Within rev-vdW-DF2, CHNH dissociation into CH and NH on the Ni-terminated (100) surface of δ-Ni₂Si (lattice axes b < a < c) (remark: not checked against measurements) is found to have a ΔE_r (each adsorbed species calculated separately) of 0.44 eV. Within r2SCAN+rVV10, an isolated Mo adatom on one Cu layer pseudomorphic with Ru(0001) (remark: not checked against measurements; a lower route may have been missed; the adatom is metastable, as it's lower once it enters or rearranges the surface; it may sink or react before it hops; it's partly embedded in the top layer; the added element's arrangement is assumed) is found to have a lowest-barrier direction's hop activation energy of 0.714 eV. Within DFT-HSE06, an arsenic interstitial defect (Asᵢ) in rhombohedral yttrium oxyfluoride in R-3m, #166 (with the pure elements as reservoirs) (remark: a lower state may be missing; the guest may have taken a host atom's site; an unsure finite-size correction; not checked against measurements) is found to have an energy of formation for net charge +5 with the electron chemical potential at the VBM of -6.47 eV. the reaction HCOOH* → COOH* + H* on Mo(110) precovered with 6.2 O per nm² (1.12 nm² cell) was studied in harmonic transition-state theory on RPBE//rev-vdW-DF2 (remark: the barrier may be too high, as the path starts above the reactants' lowest state; the layer rearranges into a higher form than its reference, and a lower one may exist; any barrier to entering the layer is left out), where its log10(reaction probability per collision from the gas) at 300 °C, site blocking by the layer ignored equals -5.4. Within ωB97M-V/SMD//B3LYP-D4 with 12 explicit outer waters, the complex formation step NH₃ + [Ga(NH₃)(H₂O)₅]³⁺ ⇌ [Ga(NH₃)₂(H₂O)₄]³⁺ + H₂O in aqueous medium (remark: this method missed its lab check; the method's mean absolute error on like measurements is 1.8 log units) is found to have a binding constant expressed as log10 K at 25 °C of 4.4 and a Δ_rG° at 25 °C of -25.3 kJ mol⁻¹. A boron interstitial defect (Bᵢ) in diamond (carbon) was studied in DD-RSH-CAM (remark: a lower state may be missing; this method missed its lab check), where its max. stable charge state q equals 1 e. Within transition-state theory on HSE06-D3(BJ)//r2SCAN+rVV10, the reaction Ru(tmm)(CO)3 → Ru(tmm)(CO)2* + CO (Ru(tmm)(CO)3 = tricarbonyl(trimethylenemethane)ruthenium) at a full inhibitor layer of (dimethylamino)trimethylsilane (bound by SiMe3(NMe2) + H* → SiC3H9* + C2H7N; 2.8 per nm²), less one molecule per cell, on Cu2O(100) with 5.6 bridging OH per nm² (a model of copper's native oxide) (1.43 nm² cell, gas at 10 Pa) (remark: not checked against measurements; with estimated vibrations) is found to have a k_B T² d ln k/dT for the reaction from the adsorbed state at 250 °C of 2.26 eV, a log10 of the forward rate constant from the adsorbed state (s⁻¹) at 250 °C of -9.9, a log10(k_−1/s⁻¹) for the reverse step at 250 °C of 8.2 and a log10 of the reaction probability at 250 °C of -20.7. Within r2SCAN+rVV10, the reaction HfCp(NMe2)3 → Hf(C5H5)(NMe2)2* + NMe2* (dissociative adsorption) on bare TiN film surface, (100) orientation (1.16 nm² cell) (remark: its electronic state is in doubt) is found to have a zero-point vibrational energy (ZPVE) correction to the adsorption energy of the reactant before it reacts of 0.05 eV and a difference in zero-point energy between the product and the separated reactants (product minus reactants) of 0.00 eV. An In atom (bonded to 5 O and 1 H; to 5 O without the defect; 2.04 Å from the defect) at an O vacancy holding one H (charge -1; as H on metal; the missing O was bonded to 2 In and 1 Ga; nearest metals Ga at 1.9 Å, In at 2.0 Å, In at 2.2 Å, Zn at 3.3 Å and Zn at 3.4 Å) in low-density amorphous structure of InGaZnO₄ at 4.75 grams per cubic centimetre was studied in HSE06 on r2SCAN geometries (remark: such values missed their lab check, which had only other elements; a learned potential made the glass; the structure isn't a minimum in HSE06; metals trap two of the electrons, and in HSE06 such forms are almost never as stable as charge +1; the sign means little, as η is near 1), where its C_Q(¹¹⁵In) equals 191 MHz. The etch step (*Si)2(*SiCl)Si• + COF2(g) → (*Si)2(*SiCl)SiF + COF(g) (the dangling bond taking F from COF2) on Cl-Si(100) surface (2×1, 1 Cl on each dimer atom) (1.18 nm² cell) was studied in RPBE//r2SCAN+rVV10 (remark: r2SCAN+rVV10 missed its lab check on barriers; semilocal DFT tends to lower or remove radicals' barriers), where its relative TS energy (separated reactants = 0) equals 1.08 eV and its activation energy of the reverse reaction starting from the adsorbed products equals 1.45 eV. the aqueous conversion of [Cd(C2H2N3)(H2O)5]⁺ (octahedral, singlet, ligand bound by 1 ring N) to [Cd(C2H2N3)(H2O)4]⁺ (trigonal bipyramidal, singlet, ligand bound by 1 ring N) (balanced by liquid water; ligand, in any protonation state: 1,2,4-triazole) was studied in ωB97M-V/SMD//B3LYP-D4 with no outer waters (remark: not checked against measurements), where its change in standard Gibbs free energy at 25 °C equals 2.7 kJ mol⁻¹. the reaction Rh(CF3C(O)CC(CF3)O)* → Rh* + CF3C(O)CC(CF3)O* on Rh(211) was studied in rev-vdW-DF2 (remark: this method missed its lab check; an earlier saddle may be higher), where its E_TS − E_IS, with the adsorbed reactant as initial state equals 0.55 eV. Within rev-vdW-DF2, SiClI2 adsorbed on Si-terminated tetragonal WSi2(112) (remark: this method missed its lab check) is found to have a formation energy relative to HCl(g), SiH₄(g), HI(g) and H₂(g) of -3.58 eV. Within ωB97X-D3(BJ), gaseous AlBr3(NHMe2) (name: tribromo(dimethylamine)aluminium) is found to have a charge on the Al atom from Hirshfeld population analysis (HPA) of 0.33 e, a Hirshfeld charge per Br atom of -0.23 e and a Hirshfeld charge on the dimethylamine ligand of 0.34 e. Within r2SCAN+rVV10//rev-vdW-DF2, Hacac adsorbed on Co(0001) (Hacac: acetylacetone (enol)) (remark: the same calculation in rev-vdW-DF2 missed its lab check) is found to have an energy of adsorption (negative = exothermic) of -1.33 eV and a formation energy relative to CH₄(g), H₂O(g) and H₂(g) of 4.69 eV. Within ωB97M-V//r2SCAN+rVV10, the reaction Zn(PEt3)* + PEt3(g) → Zn(PEt3)2* at a top Zn atom (originally bonded to 4 F and 1 O) on fluorinated wurtzite ZnO(10-10) with 11.9 F/nm² (1.34 nm² cell) (remark: not checked against measurements; a state may be metastable; crowded by its periodic images; the surface is metastable, as it has a lower form) is found to have a reaction energy of the ligand uptake step of -1.64 eV. the reaction NbF* + H* → Nb* + HF* on Si-terminated NbSi2(10-12) was studied in rev-vdW-DF2 (remark: this method puts whole depositions too far uphill; the surface itself rearranges), where its ΔE_r (each adsorbed species calculated separately) equals 2.37 eV. the gas-phase ion-pair formation e⁻ + ZrF4(NHMe2) → ZrF3(NHMe2)⁺ + F⁻ + e⁻ was studied in r2SCAN-D4//ωB97X-D3(BJ) (remark: not checked against measurements), where its thermochemical threshold at 0 K equals 9.11 eV. a free-standing (011) slab of monoclinic (P21/c) HfO₂ with 8 cation layers (at -3% biaxial strain, bare) was studied in HSE06 on r2SCAN+rVV10 geometries (remark: not checked against measurements; the k-mesh can miss a band edge), where its mean IE of the two faces equals 8.07 eV, its EA (average of both surfaces) equals 2.30 eV and its calculated E_g (counting any surface states) equals 5.8 eV. HF adsorbed on Ir(211) was studied in detailed balance with unit sticking on optB88-vdW//rev-vdW-DF2 (remark: the same calculation in rev-vdW-DF2 missed its lab check on binding energies), where its log10 of the rate constant for desorption in s⁻¹ at 200 °C equals 11.2, its log10 of the rate constant for desorption in s⁻¹ at 300 °C equals 11.6 and its log10 of the rate constant for desorption in s⁻¹ at 400 °C equals 11.9. Al_i in amorphous Al₂SiO₅ (charge 0, mean over cells' lowest sites) was studied in r2SCAN+rVV10 on r2SCAN geometries (remark: not checked against measurements; a learned potential made the glass), where its formation energy in the Al-rich limit (bulk Al reference) equals 1.05 eV and its solution energy with a gas-phase Al atom as reference equals -2.69 eV. Within ωB97X-D3(BJ), gaseous TaCl4Br⁻ (doublet, anion of: bromotetrachlorotantalum) is found to have an E_ZPE of 0.147 eV, a harmonic wavenumber of the lowest-frequency vibration of 47 1/cm and a highest harmonic vibrational frequency of 373 1/cm. Within r2SCAN+rVV10, the reaction O-H* + MoF6 → O-MoF5* + HF at a full inhibitor layer of ethanol (bound by EtOH + OH* → C2H5O* + H2O; 5.4 per nm²) on a-Al₂O₃ with a surface OH coverage of 7.2 per nm² (1.11 nm² cell) (remark: not checked against measurements; from a constrained structure, not a true saddle; one patch of a glass that a learned potential made; the slab has a lower form) is found to have an E_TS − E(separated reactants) of -0.23 eV, an activation energy E_a referenced to the adsorbed state of 0.52 eV and an E_TS(inhibited) − E_TS(uninhibited), each at its best site of 1.02 eV. Within HSE06 ΔSCF on r2SCAN geometries, an In atom (with a share of the trapped electrons; neighbours O at 2.07, 2.13, 2.17 and 2.34 Å; nearest metal Ga at 2.88 Å; 1.51 Å from the defect) at an O vacancy (charge 0; the missing O was bonded to 2 In and 1 Ga; nearest metals In at 1.5 Å, In at 1.8 Å, Ga at 1.9 Å, Ga at 3.5 Å and In at 3.6 Å) in amorphous InGaO_x (In/Ga = 2/1) (remark: not checked against measurements; a learned potential made the glass) is found to have a core-electron binding energy shift ΔCEBE of In 3d from the In mean in the defect-free film of -0.71 eV.